First-principles data

r²SCAN + T-matrix and Boltzmann transport gives a Be-for-Zn substitution (Be<sub>Zn</sub>) in IGZO (space group R3m, rhombohedral) (ordered cell, neutral defect density 1e20 cm⁻³) (remark: this method missed its lab check; the real, disordered material conducts heat much less well) a mean phonon-defect scattering rate τ⁻¹ at a frequency of 0.5 THz of 0.022 ns⁻¹, a mean phonon-defect scattering rate τ⁻¹ at a frequency of 1 THz of 0.30 ns⁻¹, a mean phonon-defect scattering rate τ⁻¹ at a frequency of 1.5 THz of 1.9 ns⁻¹ and a mean phonon-defect scattering rate τ⁻¹ at a frequency of 2 THz of 2.9 ns⁻¹.

HSE06 (partly with r²SCAN force constants) + T-matrix and Boltzmann transport predicts that interstitial B (B<sub>i</sub>) in zinc monoxide (q = +3, defect density 1×10²⁰ cm⁻³, without phonon-carrier scattering) (remark: the same calculation in r2SCAN missed its lab check on dopants that give free carriers; the defect's scattering is probably a little low; the longest shear waves are probably too slow; rough, as an atom is too loosely held to be harmonic) has a mean phonon-defect scattering rate τ⁻¹ at a frequency of 0.5 THz of 0.47 ns⁻¹ and a mean phonon-defect scattering rate τ⁻¹ at a frequency of 1 THz of 170 ns⁻¹.

HSE06 (partly with r²SCAN force constants) + T-matrix and Boltzmann transport predicts that a Ge-for-Te substitution (Ge<sub>Te</sub>) in zinc telluride (q = -2, defect density 1×10²⁰ cm⁻³, without phonon-carrier scattering) (remark: the same calculation in r2SCAN missed its lab check on dopants that give free carriers; the defect's scattering is probably a little low; the change in the bonds probably reaches beyond the atoms calculated) has a mean phonon-defect scattering rate τ⁻¹ at a frequency of 0.5 THz of 0.049 ns⁻¹, a mean phonon-defect scattering rate τ⁻¹ at a frequency of 1 THz of 1.3 ns⁻¹, a mean phonon-defect scattering rate τ⁻¹ at a frequency of 1.5 THz of 44 ns⁻¹ and a mean phonon-defect scattering rate τ⁻¹ at a frequency of 2 THz of 31 ns⁻¹.

PBEsol (partly with r²SCAN force constants) + T-matrix and Boltzmann transport predicts that Fe on C's site in 3C-SiC (space group F-43m) (charge +3, 3 unpaired electrons, Fe relaxed off the site, like an interstitial beside a vacancy, no free-carrier scattering, 1e20 defects/cm³) (remark: the same calculation in r2SCAN missed its lab check on dopants that give free carriers; the defect's scattering is probably a little low; leaves out scattering by the defect's spin or reorientation; from a small supercell, whose images affect the defect strongly) has a mean phonon-defect scattering rate τ⁻¹ at a frequency of 2 THz of 0.97 ns⁻¹, a mean phonon-defect scattering rate τ⁻¹ at a frequency of 3 THz of 9.9 ns⁻¹, a mean phonon-defect scattering rate τ⁻¹ at a frequency of 4 THz of 200 ns⁻¹, a mean phonon-defect scattering rate τ⁻¹ at a frequency of 6 THz of 200 ns⁻¹, a mean phonon-defect scattering rate τ⁻¹ at a frequency of 8 THz of 210 ns⁻¹ and a mean phonon-defect scattering rate τ⁻¹ at a frequency of 12 THz of 180 ns⁻¹.